When intermetallic LiNiGa$_{2}$ (Fm$\bar{3}$m) is calculated with r2SCAN+rVV10, the bulk modulus is 112 GPa.
When ScWB$_{3}$ (scandium tungsten boride) (Cmcm) is calculated with DFT-r2SCAN, the bulk modulus is 263 GPa.
We ran r2SCAN+rVV10 on CuAsS (Imm2) and found that its bulk modulus is 82 GPa.
We ran DFT-r2SCAN on Y$_{3}$N$_{2}$S (P$\bar{3}$m1) and found that its bulk modulus is 137 GPa.
We ran DFT-r2SCAN on La$_{2}$YO$_{4}$ (lanthanum yttrium oxide) (Fd$\bar{3}$m) and found that its bulk modulus is 120 GPa.
When intermetallic LaAg$_{4}$Zn$_{4}$In$_{4}$ (I4/mcm) is calculated with DFT-r2SCAN, the bulk modulus is 80 GPa.
We ran DFT-r2SCAN on intermetallic LiNiGa (P$\bar{3}$m1) and found that its bulk modulus is 96 GPa.
We ran DFT-r2SCAN on FeNiSi4 (P4/mmm) and found that its bulk modulus is 187 GPa.
When TiVO$_{4}$ (titanium vanadium oxide) (Pc) is calculated with r2SCAN+U, the bulk modulus is 210 GPa.
We ran DFT-r2SCAN on intermetallic TaNbNi$_{4}$Zn$_{2}$ (P4/mmm) and found that its bulk modulus is 202 GPa.
We ran DFT-r2SCAN on rubidium auride (RbAu) (Fm$\bar{3}$m) and found that its bulk modulus is 12 GPa.
We ran r2SCAN+rVV10 on InSn$_{3}$GeTe$_{5}$ (R3m) and found that its bulk modulus is 45 GPa.